compound, space group, case, theory, remark, γ_surf [J m⁻²]
AlNiPtCo (112̄0) surface, "R3m, rhombohedral", thickness t = 6.7 Å, HSE, doubtful: it includes the strain energy of another functional's geometry, 1.42
Mg4ZnIn5, P4/mmm, "(110) surface, 6.7 Å film", HSE, doubtful: it includes the strain energy of another functional's geometry, 0.62
AgPd₄ (110) surface, "Immm, orthorhombic", thickness t = 9.0 Å, GGA-PBEsol, -, 1.53
InTi₄C₂P (112̄0) surface, "P6̄m2, hexagonal", thickness t = 7.8 Å, r2SCAN+SOC, doubtful: it includes the strain energy of another functional's geometry, 2.27